Calculated properties

alpha-quartz GeO2, complex of a P-on-Ge substitution and an Y-on-Ge substitution (PGe–YGe), charge 0, C1 symmetry by PBEsol at r²SCAN's lattice => ⟨d(P–O)⟩ over 2 O neighbors of the defect P 1.528 Å